Simulation summary

wurtzite AlN with 16.7% In on the cation sublattice ((0001) film, +3% biaxial strain, one Al40In8N48 SQS, lowest-barrier unconstrained switching path found, 48 f.u.) was studied in PBEsol (remark: not checked against measurements), where its energy barrier for polarization reversal equals 77.0 meV per formula unit.
The reaction Si-C + NH3 → Si-NH2 + H-C of one molecule with one Si-C bond in amorphous Si46N32C26H28 (SiCN:H, [H] = 21 at.%) (one typical bond, r = 1.88 Å, θ(Si–C–X) = 109°/114°/116°, nearest neighbors of attacked Si: 2 N and 2 C, of leaving C: 1 H and 3 Si) was studied in PBE0-D3(BJ) on r2SCAN+rVV10 geometries (remark: the glass is a bond-switching model; this glass's gap and easiest reactions may be those of defects), where its calculated supercell bandgap at the Γ point prior to insertion of the molecule equals 3.19 eV, its calculated Γ-point band gap of the supercell in the pre-reaction complex equals 3.19 eV, its calculated E_g (Γ point, TS) equals 3.19 eV and its calculated Γ-point band gap of the product supercell equals 3.19 eV.
Si-terminated CoSi2(111) with F at the transition state for inward diffusion (the most weakly bound atom of an adsorbed layer of 4.0 F atoms/nm² (2 per cell), with the others left on the surface, between its most stable site up to 2.58 Å deep and that 2.58 to 5.16 Å deep) was studied in rev-vdW-DF2 (remark: a whole plane shifted sideways, so it may depend on the slab's size; the saddle leads to a state with a displaced host atom), where its largest atomic displacement in the host lattice caused by all the cell's fluorine atoms together equals 0.97 Å and its host deformation energy E_def (per cell, all F atoms combined) equals 3.04 eV.
a pair of neutral S and Ar atoms in vacuum (lowest electronic state found, head-on collision, vs. center-of-mass energy) was studied in scalar-relativistic LDA (remark: not checked against measurements), where its distance of closest approach at 1 eV equals 1.893 Å, its distance of closest approach at 3 eV equals 1.672 Å, its distance of closest approach at 10 eV equals 1.434 Å, its distance of closest approach at 30 eV equals 1.207 Å, its distance of closest approach at 100 eV equals 0.950 Å and its distance of closest approach at 300 eV equals 0.681 Å.
Within a collision-limit estimate on PBE0-D3(BJ) with Lindemann falloff, the gas-phase reaction Al(CH2CHCH2)I2 → Al(CH2CHCH2)I + I (remark: not checked against measurements) is found to have a log₁₀ k_ub (s⁻¹), upper bound at T = 300 °C and p(N2) = 100 Pa of -12.3.
The reaction O-H* + MoO2Cl2 → O-MoOCl2(OH)* at a full inhibitor layer of trimethoxy(propyl)silane (bound by Si(nPr)(OMe)3 + H* → SiC5H13O2* + CH4O; 1.8 per nm²) on TiN(111) ending in a complete oxygen layer at the would-be nitrogen sites, with every third O atom bonded to H (surface cell area 1.62 nm², p = 10 Pa) was studied in transition-state theory on r2SCAN+rVV10 (remark: not checked against measurements; from a constrained structure, not a true saddle; the adsorbed precursor is ionized, so this holds only at about one per cell; the product can fall back, so it assumes a further step that takes 1 s; with estimated vibrations), where its log₁₀ of the net reaction rate per surface site (s⁻¹) at 250 °C, side reactions ignored equals -0.5, its log₁₀ of the net reaction rate per surface site (s⁻¹) at 400 °C, side reactions ignored equals -3.4 and its log₁₀ of the net reaction rate per surface site (s⁻¹) at 550 °C, side reactions ignored equals -5.2.
Within B2GP-PLYP-D3(BJ)//ωB97X-D3(BJ), gas-phase CO⁺ formation via e⁻ + Mo(C2H4)(CO)3 → Mo(C2H4)(CO)2 + CO⁺ + 2e⁻ (remark: not checked against measurements) is found to have a thermodynamic threshold energy at 0 K of 16.04 eV.
An O atom (bonded to 2 In, 1 Ga and 1 Zn at 1.88 to 2.37 Å) in amorphous In-Ga-Zn-O (In:Ga:Zn = 4:2:3) (undefected host, quenched structure no. 3) was studied in LAK on r2SCAN geometries (remark: such values missed their lab check; a learned potential made the glass), where its ¹⁷O quadrupolar coupling constant C_Q equals -1.97 MHz.